Formula & System & Method & Remark & ¹⁷O quadrupolar coupling constant C_Q [MHz] \\
\hline
low-density a-InGaZnO$_{4}$ (ρ = 5.24 g/cm³) & O atom (bonded to 1 In, 1 Ga and 2 Zn; 2.57 Å from the defect) at interstitial H (charge -1; as H on metal; nearest metals Ga at 1.5 Å, Zn at 2.7 Å, Ga at 2.8 Å, Ga at 3.0 Å and In at 3.0 Å) & HSE06 on r2SCAN geometries & such values missed their lab check; a learned potential made the glass; usually not the lowest form at this charge & -4.00 \\